crystal	symmetry	method	remark	formation energy [eV/atom]
CoAu2Ni2	I4mm	HSE06 hybrid DFT	doubtful: it includes the strain energy of another functional's geometry	0.02
tetragonal CdTa2Mo	P4/mmm, tetragonal	DFT (PBEsol)	-	0.10
Cr3Ir	Pm-3n	RPA@r²SCAN	-	-0.07
rhombohedral In5Ga2N7	R3m, rhombohedral	r2SCAN meta-GGA	-	-0.18
orthorhombic Cu2SiSe2Te	Imm2, orthorhombic	HSE06 hybrid DFT	doubtful: it includes the strain energy of another functional's geometry	-0.35
orthorhombic YGaSe3	Pnma, orthorhombic	r2SCAN meta-GGA	-	-1.30
tetragonal Cs2NaFeClF5	I4mm, tetragonal	r2SCAN meta-GGA	-	-2.71
Fe4PtPd2Ni3	P4mm	DFT-LDA	doubtful: it includes the strain energy of another functional's geometry	0.02